Simulation summary

Al1 La2 Pt4 Si3 (C222, No. 21), neutral point defect Si_i, 30-atom simulation cell by HISS => electronic density of states near the Fermi level (within about 0.4 eV) 0.333 states/eV per atom
aluminium diboride (AlB2) (P6/mmm, No. 191), point defect O_B, x_O = 2.08% by r²SCAN => electronic density of states near the Fermi level (within about 0.4 eV) 0.117 states/eV per atom